Crystal; Space group; Case; Method; Volume [Å³/atom]
MoSSe; P-6m2; -0.8% uniaxial strain along [1-100]; CHGNet 0.3.0+D3(BJ) (machine-learned potential); 18.5
trigonal MoTaSTe3; P3m1, no. 156; ε_[1-100] = -2.4%, uniaxial; rev-vdW-DF2; 23.9